First-principles data

1. Fr2RbH3 (francium rubidium hydride) (space group I4/mmm, #139): r²SCAN+rVV10 m_h* (ab plane) 0.62 m₀, m*_h,∥c 1.5 m₀
2. Ba2AgTeO6 (space group I4/m, #87): HSE06 largest sphere-integrated Ag moment magnitude 0.49 Bohr magnetons, largest sphere-integrated O moment magnitude 0.10 Bohr magnetons